{"formula": "m-phase Hf0.5Zr0.5O2 (P21/c) with a silicon content of 6.25% of all cations", "case": "in-plane lattice fixed to the polar phase's (001) plane at +3% biaxial strain, most stable orientation of this phase, one Hf15Zr15Si2O64 special quasirandom structure", "xc": "DFT-r2SCAN", "remark": "not checked against measurements", "average clamped static dielectric constant": 18.8, "ε_r,⊥ (static, clamped), long axis and twofold axis in the film's plane": 20.3, "ε_∞ (mean)": 4.57, "smallest principal value of ε_r^S (static)": 16.3, "intermediate principal static κ at fixed strain": 19.6, "maximum principal value of the clamped static dielectric tensor (constant strain)": 20.7}